aqueous oxidation of the Ge-Ge bond of GeH2(GeH3)-GeH3 (a cluster model of germanium) by H2O2 with NH3, 3 further explicit waters, etchant at 1 mol/L, its parts already together, one-step oxidation by LC-ωPBE-D3(BJ)/SMD//B3LYP-D4 (remark: this method missed its lab check) => free energy of the pre-reaction complex with respect to the isolated reactants at 25 °C 22.0 kJ/mol, Gibbs energy of the transition state relative to the separated reactants (2 Ge-O bonds form, Ge-Ge breaks and O-O breaks, 25 °C) 172.6 kJ/mol, ΔG of the product complex vs. separated reactants (25 °C) -318.6 kJ/mol
a-SiO2 surface, OH coverage 4.1 nm⁻², reaction O-H* + (O)2GaEt* → (O)3Ga* + C2H6 (later ligand exchange; following O-H* + GaEt3 → O-GaEt2* + C2H6 and then O-H* + O-GaEt2* → (O)2GaEt* + C2H6; the grafted Ga is bonded to two O of the surface), 1.45 nm² cell by RPBE//r²SCAN+rVV10 (remark: r2SCAN+rVV10 missed its lab check on barriers; may be largely strain; one patch of a glass that a learned potential made) => energy barrier 1.91 eV, activation energy of the reverse reaction starting from the adsorbed products 1.18 eV
amorphous In-Ga-Zn oxide (In:Ga:Zn = 1:2:1), Ga atom (bonded to 4 O; 3.56 Å from the defect) at interstitial H (charge -1; as a hydroxyl; nearest metals Zn at 2.3 Å, Ga at 2.4 Å, Zn at 2.9 Å, In at 2.9 Å and Ga at 3.0 Å) by HSE06 on r²SCAN geometries (remark: such values missed their lab check; a learned potential made the glass; metals trap two of the electrons, and in HSE06 such forms are almost never as stable as charge +1; includes a lasting rearrangement of the glass) => ⁷¹Ga NMR quadrupolar coupling parameter C_Q 13.3 MHz
Mo(110) surface with a 1/2 ML (2×1) oxygen overlayer in threefold sites, O atom (bonded to H and C, and to 2 Mo of the surface) of intact adsorbed hexafluoroacetylacetone (enol), coverage 0.89 per nm² by RPBE ΔSCF on r²SCAN+rVV10 geometries (remark: its lab check passed, but had no case like this; at best metastable, as a reacted form is lower) => O 1s XPS peak position on a Fermi-referenced binding-energy scale calibrated with one measured line 533.70 eV
S substituting for Cu at the (101)[010] symmetric tilt grain boundary in θ-CuAl2, 1.08 solute atoms per nm² by RPBE (remark: not checked against measurements; a lower structure of the clean boundary exists) => ΔE_seg, most stable site, referenced to the like site in bulk CuAl2 (negative for binding) -0.76 eV
amorphous gallium-zinc oxide (5:1 Ga:Zn), Ga atom (with a share of the trapped electrons; neighbours O at 1.88, 1.92 and 1.94 Å; nearest metal Ga at 2.41 Å; 3.23 Å from the defect) at interstitial H (charge -1; as a hydroxyl; nearest metals Ga at 2.3 Å, Ga at 2.4 Å, Ga at 2.4 Å, Ga at 2.9 Å and Ga at 3.0 Å) by r²SCAN ΔSCF (remark: not checked against measurements; a learned potential made the glass; metals trap two of the electrons, and in HSE06 such forms are almost never as stable as charge +1; without the cell's charged background, about 0.2 eV higher per unit of positive charge) => ΔEB(Ga 2p) with respect to the pristine-film Ga average -0.59 eV
a free-standing (110) film of 8 cation layers cut from monoclinic (P21/c) ZrO2, with 1 × (3 O replaced by 2 N) on each face per 39 Å² cell by one-shot HSE06 on r²SCAN+rVV10 orbitals and geometries (remark: not checked against measurements) => E_surf (mean of both faces, relative to the crystal and free NH3 and H2O at 0 K) 3.23 J/m², energy with respect to the bulk monoclinic (P21/c) phase and isolated NH3 and H2O molecules at 0 K 971.7 meV per cation, reaction energy per 3 O replaced by 2 N in the bare film, consuming NH3 and releasing H2O (negative if favorable) 4.472 eV, ionization potential change ΔI compared with the bare slab (bulk valence band top to vacuum level, both faces averaged) -0.19 eV
proton bound to O at the 180° domain wall on (11-20) in R3c LiNbO3, the Y wall, charge +1, defect at (0.25, 0.625, 0.875) of the non-polar parent's rhombohedral cell, one defect per 82 Å² of wall by r²SCAN on r²SCAN+rVV10 geometries (remark: not checked against measurements; the defect changes its form as the wall passes; uncorrected for its images' field, which can attract the wall) => trapping energy of the defect at the domain wall, positive if attractive 0.052 eV, magnitude of the defect energy difference between the two domains 0.016 eV